Calculations on CuZn10Mn13Te24 in C222 with r²SCAN+rVV10 yield a magnetic moment per atom of 0.3 μB/atom.
Calculations on cubic Laves phase MgCu2 with r2SCAN yield a magnetic moment per atom of 0.0 μB/atom.